compound & symmetry & theory & bulk modulus K [GPa] \\
\hline
CdAg2SiS4 & I-42m, No. 121 & DFT (r2SCAN) & 64 \\
AlGaMg & Pnma, No. 62 & DFT (r2SCAN) & 67 \\
Sc3SeS3 & I4_132, No. 214 & DFT (r2SCAN) & 69 \\
Sb4Te5Se & P2/m, No. 10 & r2SCAN+rVV10 & 31 \\
La5CaS8 & I-4, No. 82 & r2SCAN+rVV10 & 76 \\
Fe2Ca2O7 & Fd-3m, No. 227 & r2SCAN+U & 143 \\
Sc4PSe3 & Cmmm, No. 65 & DFT (r2SCAN) & 89 \\
BeLiAs & P4/nmm, No. 129 & DFT (r2SCAN) & 57 \\
Ba3Pt4Bi4 & Immm & DFT (r2SCAN) & 65 \\
Ag2GeTe2S & Cmc2_1, No. 36 & r2SCAN+rVV10 & 49 \\
SrV6O11 & Ama2 & r2SCAN+U & 191 \\
Ga5Ti2Zr & I4/mmm, No. 139 & DFT (r2SCAN) & 117 \\